According to LAK on r2SCAN geometries, MgZnO$_2$ (Pmc21) with 12.5% of the Mg sites occupied by W (2.6×10²¹ cm⁻³) (ordered-alloy model without spin-orbit coupling, periodic arrangement of neutral dopant atoms, undoped bulk r2SCAN cell dimensions) (remark: not checked against measurements; the host is distorted throughout the cell) has a calculated mean energy of the lowest majority-spin impurity band in the gap (above the valence band edge) of 1.80 eV, a calculated bottom of the lowest majority-spin impurity band in the gap (above the valence band edge) of 1.42 eV, a calculated top of the lowest majority-spin impurity band in the gap (above the valence band edge) of 1.95 eV, a filling of the lowest majority-spin impurity band in the gap of 100 %, a share on W of the lowest majority-spin impurity band in the gap of 24 % and a share on W's neighbors of the lowest majority-spin impurity band in the gap of 19 %. According to TASK on r2SCAN geometries, Zn-doped 3C-SiC (F-43m) with 6.25% of the C sites substituted (3.0×10²¹ cm⁻³) (periodic charge-neutral doping, pristine r2SCAN lattice constants, SOC not included) (remark: not checked against measurements; the valence band edge is ill-defined) has a calculated mean energy of the lowest majority-spin impurity band in the gap (above the valence band edge) of 1.01 eV, a calculated bottom of the lowest majority-spin impurity band in the gap (above the valence band edge) of 0.80 eV, a calculated top of the lowest majority-spin impurity band in the gap (above the valence band edge) of 1.69 eV, a filling of the lowest majority-spin impurity band in the gap of 100 %, a share on Zn of the lowest majority-spin impurity band in the gap of 30 % and a share on Zn's neighbors of the lowest majority-spin impurity band in the gap of 30 %. According to r²SCAN, BAs (F-43m) at 6.25% O occupancy of the As site (2.3×10²¹ O atoms per cm³) (periodically repeated neutral impurities of C$_{2v}$ symmetry, r2SCAN lattice of the pure host, spin-orbit coupling not included) (remark: not checked against measurements; the valence band edge is ill-defined) has a calculated mean energy of the lowest majority-spin impurity band in the gap (above the valence band edge) of 0.08 eV, a calculated bottom of the lowest majority-spin impurity band in the gap (above the valence band edge) of -0.12 eV, a calculated top of the lowest majority-spin impurity band in the gap (above the valence band edge) of 0.22 eV, a filling of the lowest majority-spin impurity band in the gap of 100 %, a share on O of the lowest majority-spin impurity band in the gap of 6 % and a share on O's neighbors of the lowest majority-spin impurity band in the gap of 45 %. According to r²SCAN, Te-doped AlN (P63mc, 2.78% of N sites substituted, 1.3×10²¹ cm⁻³) (neutral dopant superlattice, lattice fixed at the undoped r2SCAN value, C$_s$ site, without SOC) (remark: not checked against measurements; the valence band edge is ill-defined) has a calculated mean energy of the lowest majority-spin impurity band in the gap (above the valence band edge) of 0.55 eV, a calculated bottom of the lowest majority-spin impurity band in the gap (above the valence band edge) of 0.16 eV, a calculated top of the lowest majority-spin impurity band in the gap (above the valence band edge) of 1.00 eV, a filling of the lowest majority-spin impurity band in the gap of 100 %, a share on Te of the lowest majority-spin impurity band in the gap of 41 % and a share on Te's neighbors of the lowest majority-spin impurity band in the gap of 7 %.